First-principles data

According to RPBE ΔSCF on r2SCAN+rVV10 geometries, a surface Ru atom (bonded to 6 Al and 4 Ru, and to C and O of the adsorbate; 0.1 Å above the adsorbate-free surface's top heavy atom) beside intact adsorbed HCOOH on clean (110)-oriented RuAl surface (at a coverage of 1.00/nm²) (remark: its lab check passed, but had no case like this; at best metastable, as a reacted form is lower) has a Ru 3d5/2 core-level shift with respect to the substrate line of 0.47 eV.